Calculated properties

r²SCAN run on wurtzite GaN [P63mc], B on Ga's site next to a vacancy of N, charge +3, Cs symmetry, local vibrational mode: the 6th highest of 9, mostly of atoms other than the defect's B, in a phonon gap (remark: its lab check passed, but had no case like this) finished: isotope shift of the harmonic wavenumber (¹⁰B in place of ¹¹B at the defect's B) = 0.7 cm-1
r²SCAN run on zinc blende indium monophosphide, silicon substitutional on indium paired with an oxygen substitutional on phosphorus, charge +2, Cs symmetry, local vibrational mode: the 7th highest of 7 found about its light atoms, in a phonon gap (remark: its lab check passed, but had no case like this; the defect has a further local mode, which wasn't calculated) finished: isotope shift of the harmonic wavenumber (¹⁸O in place of ¹⁶O at the defect's O) = -2.0 cm-1, isotope shift of the harmonic wavenumber (³⁰Si in place of ²⁸Si at the defect's Si) = -1.9 cm-1